Formula  Space group  Theory  Vertical energy gap from the conduction band edge to the next band up [eV]  Closest approach in energy of the top valence band to the next lower band around the VBM [eV]  Hole effective mass in the lightest direction [m_e]  Hole effective mass in the heaviest direction [m_e]  Energy separation between the VBM and the opposite-spin valence band edge [eV]  Energy separation between the highest and second-highest valence bands at the VBM k-point [eV]
Na3Pr2YO6  Fddd  r2SCAN+rVV10  0.12  0.00  0.67  39.35  0.00  0.00